Be1 Rh6 Th2 (space group Fm-3m) / r2SCAN / volume: 16.4 Å³ per atom
ordered Rb0.5Na0.5TaO3 (space group P4/mmm) / DD-RSH-CAM with spin-orbit coupling / computed excess of the least direct gap over the band gap by DD-RSH-CAM: 0.31 eV
N4 Ti2 Y3 (space group P-3m1) / r2SCAN, for the best-conducting or the mean polarisation (remark: above a zero of ε1 at 2.36 eV that is too damped to count) / energy of the lowest plasmon for the best-conducting or the mean polarisation: 13.58 eV
orthorhombic magnesium germanium nitride, temperature: 500 / HSE06 / lattice thermal conductivity along c at 500 K by the Boltzmann equation in HSE06: 37.09 W/(m K)
ordered Ba0.5Ca0.5ZrO3 (space group Imm2) / HSE06 / computed band gap: 5.25 eV
Cu2 Ge1 Mg1 Se4 (space group I-42m) / r2SCAN, of the electrons alone, at long wavelengths / birefringence: 0.238 / refractive index: 3.084
Be1 Cu2 S4 Sn1 (space group I-42m) / HSE06 / computed least direct gap: 1.17 eV
O5 Ta1 W1 (space group P-1) / r2SCAN+U, with HSE06's ε∞ / static dielectric constant: 34.6